Computed values

bare (100) face of TiN, reaction Ir(acac)3 → IrC5H7O2* + C5H7O2* + C5H7O2* (in which further bonds part too; Ir(acac)3 = tris(acetylacetonato)iridium), 1.78 nm² cell; r2SCAN+rVV10 (remark: this method missed its lab check on barriers; a structure isn't fully relaxed; the adsorbed molecule has a nearly broken bond); energy barrier with respect to the adsorbed state 0.28 eV